First-principles data

An O atom (bonded to 2 In, 1 Ga and 1 Zn; 3.47 Å from the defect) at an O vacancy holding one H (charge -1; as H on metal; the missing O was bonded to 2 In and 1 Ga; nearest metals Ga at 1.9 Å, In at 2.0 Å, In at 2.2 Å, Zn at 3.3 Å and Zn at 3.4 Å) in InGaZnO4 (amorphous, low density, 4.75 g/cm³) was studied in LAK on r²SCAN geometries (remark: such values missed their lab check; a learned potential made the glass; the structure isn't a minimum in HSE06; metals trap two of the electrons, and in HSE06 such forms are almost never as stable as charge +1), where its electric quadrupole coupling constant C_Q of the O-17 nucleus equals -3.43 MHz.

SiCl4 on clean GaAs(110) (adsorbed as the whole molecule, 0.74 per square nanometre) was studied in ωB97M-V//r²SCAN+rVV10 (remark: the same calculation in r2SCAN+rVV10 missed its lab check; at best metastable, as a reacted form is lower in r2SCAN+rVV10), where its adsorption energy, defined as E(adsorbate/surface) − E(surface) − E(free adsorbate) equals -0.59 eV.

Within HSE06 + one-dimensional multiphonon theory, the point defect Ge_N in wurtzite AlN in P6_3mc (net spin moment: 2 μB for charge +3, 3 μB for charge +2) (remark: one charge is never the lowest (negative U); a lower electronic state was found; one vibration describes it poorly; the repulsion is overstated; such values missed their lab check badly, and real capture can be far faster) is found to have a direct multiphonon hole capture cross-section at 300 K, charge state +2 of 3e-19 cm², a direct multiphonon hole capture cross-section at 150 K, charge state +2 of 7.5e-21 cm², a direct multiphonon hole capture cross-section at 450 K, charge state +2 of 1.6e-18 cm², a hole trapping coefficient at 300 K via direct multiphonon emission, trap charge state +2 prior to capture of 2.8e-12 cm³/s and an activation energy of the hole capture cross section near 300 K for charge state +2 of 0.12 eV.

Within harmonic transition-state theory on rev-vdW-DF2, CHC(CF3)O(a) → CF3CO(a) + CH(a) on the iridium (211) surface (remark: this method missed its lab check on barriers) is found to have a log10 of the forward rate constant in s⁻¹ at 200 °C of 4.3, a log10 of the forward rate constant in s⁻¹ at 300 °C of 5.9, a log10 of the forward rate constant in s⁻¹ at 400 °C of 7.0 and a log₁₀(k_−1/s⁻¹), reverse step, per site with θ = 1 for each reacting adsorbate, T = 300 °C of 0.5.